Computed values

With r²SCAN+rVV10, we obtain for the etch step (*Si)2Si(OH)2 + H2O2(g) → (*Si)Si(OH)3 + *Si(OH) (H2O2 breaking the Si-Si back bond; once the site has reacted with 1 H2O) on Si(111), with one H on each top Si atom (1.15 nm² cell) a length of the new Si-O bond in the product (shorter of two) of 1.67 Å and a length of the new Si-O bond in the product (longer of two) of 1.69 Å.
Calculations on the etch step (*N)2(*NH)SiF + H2O(g) → (*N)(*NH)SiF(OH) + *NH (H2O breaking the Si-N back bond (to *N)) on β-Si3N4(0001) with 6.0 NH2 and 6.0 NH per nm² (1.50 nm² cell) with r²SCAN+rVV10 yield a d(Si–O) of the new bond in the product of 1.67 angstrom and a d(N–H) of the new bond in the product of 1.02 angstrom.
Calculations on the reaction O-H* + SiMe2(tBu)(NMe2) → O-SiMe2(tBu)* + HNMe2 (SiMe2(tBu)(NMe2) = (tert-butyl)(dimethylamino)dimethylsilane) on methylated amorphous SiO2 as a model for SiOCH, with 2.8 Si–CH3 nm⁻² and 1.4 OH nm⁻² (surface cell area 1.45 nm²) with r²SCAN+rVV10 (remark: one patch of a glass that a learned potential made; the slab may have a lower form) yield a newly formed Si-O bond length in the product of 1.66 angstrom.
With r²SCAN+rVV10, we obtain for the reaction SiMe(NMe2)3 → SiMe(NMe2)2* + NMe2* (SiMe(NMe2)3 = tris(dimethylamino)(methyl)silane) on a-HfO2 with an OH site density of 6.7 sites/nm² (surface cell area 1.19 nm²) (remark: one patch of a glass that a learned potential made; other bonds change too) a newly formed Si-O bond length in the product of 1.64 angstrom and a newly formed N-Hf bond length in the product of 2.18 angstrom.
With r²SCAN+rVV10, we obtain for the reaction O-SiH2(NHtBu)* + H2O → O-SiH2(OH)* + tBuNH2 (co-reactant's ligand exchange; following O-H* + SiH2(NHtBu)2 → O-SiH2(NHtBu)* + tBuNH2; the grafted Si is bonded to one O of the surface) on amorphous InGaZnO4 with 6.9 OH per nm² (1.16 nm² cell) (remark: one patch of a glass that a learned potential made) a new Si-O bond length in the product of 1.67 angstrom and a new H-O bond length in the product of 0.96 angstrom.
With r²SCAN+rVV10, we obtain for the reaction O-H* + SiMe(NMe2)3 → O-SiMe(NMe2)2* + HNMe2 (SiMe(NMe2)3 = tris(dimethylamino)(methyl)silane) on a-Al2O3 with an OH site density of 7.2 sites/nm² (surface cell area 1.11 nm²) (remark: one patch of a glass that a learned potential made; the slab has a lower form) a newly formed Si-O bond length in the product of 1.64 angstrom.
With r²SCAN+rVV10, we obtain for the reaction SiMe3(NMe2) → SiMe3* + NMe2* (dissociative adsorption) on bare (010) surface of β-Ga2O3 (1.37 nm² supercell) a new Si-O bond length in the product of 1.69 angstrom and a new N-Ga bond length in the product of 2.01 angstrom.
With r²SCAN+rVV10, we obtain for the reaction O-H* + SiH3(NiPr2) → O-SiH3* + HNiPr2 (first ligand exchange) on hydroxylated wurtzite ZnO(0001) with 5.6 bridging OH/nm² (1.08 nm² supercell) (remark: the polar slab has an unscreened field) a new Si-O bond length in the product of 1.61 angstrom.
Calculations on the reaction O-H* + SiMe3(NMe2) → O-SiMe3* + HNMe2 (SiMe3(NMe2) = (dimethylamino)trimethylsilane) on a-Ta2O5 with an OH site density of 4.7 sites/nm² (surface cell area 1.27 nm²) with r²SCAN+rVV10 (remark: one patch of a glass that a learned potential made; the slab has a lower form) yield a newly formed Si-O bond length in the product of 1.68 angstrom.
Calculations on the etch step (*C)3Si(OH) + H2O(g) + H2O(g) → (*C)2Si(OH)2 + *CH + H2O(g) (H2O breaking the Si-C back bond, with a second H2O as the proton's relay) on 4H-SiC(0001) with all surface Si atoms passivated by one OH each (cell area 0.98 nm²) with r²SCAN+rVV10 (remark: on the hexagonally stacked one of this polytype's two terraces) yield a newly formed Si–O bond distance in the product state of 1.67 angstrom and a newly formed C–H bond distance in the product state of 1.08 angstrom.
With r²SCAN+rVV10, we obtain for the reaction O-H* + SiMe2(NMe2)2 → O-SiMe2(NMe2)* + HNMe2 (SiMe2(NMe2)2 = bis(dimethylamino)dimethylsilane) on hydroxylated ZrO2(-111) in the monoclinic phase, with 4.5 bridging OH/nm² (surface cell area 1.33 nm²) a newly formed Si-O bond length in the product of 1.63 angstrom.